First-principles data

ordered Sn0.125Si0.875 [No. 215], Si_Sn (q = 0), 32-atom cell, Si-rich / DFT (PBE) / formation energy: 0.0 eV
ordered Zr0.5Ti0.5Si(100) surface [No. 31], 7.4 Å film / DFT-LDA (remark: doubtful: it includes the strain energy of another functional's geometry) / surface energy: 2.2 J/m2
corundum-type In2O3 [R-3c], (0001) surface, 9.6 Å film / rSCAN / theoretical band gap: 2.1 eV [expt.: bulk In2O3 (corundum (α), R-3c): optical gap = 3.7 eV]
MgZr2O5(001) surface [No. 63], 5.2 Å film / SevenNet-l3i5 (machine-learned potential) / surface energy: 1.4 J/m2
La3Co4Sn13 [Pm-3n], neutral Sn vacancy (12-fold site), 40-atom cell / LAK / density of states within about 0.4 eV of the Fermi level: 0.322 states/eV per atom
BiSb3Te6 [No. 6], atomically thin sheet, 1 layer / PBE+D3(BJ) / mean distance to the nearest neighbour: 3.019 Å / height between the outermost atoms: 7.480 Å / lattice constant a: 4.257 Å / lattice constant b: 7.393 Å
AgAl3(010) surface [No. 166], 8.7 Å film / DFT (PBEsol) / surface energy: 1.1 J/m2
ZrMoN2 [No. 187], Hf_Zr, 11.1% Hf / DFT (r2SCAN) / density of states within about 0.4 eV of the Fermi level: 0.431 states/eV per atom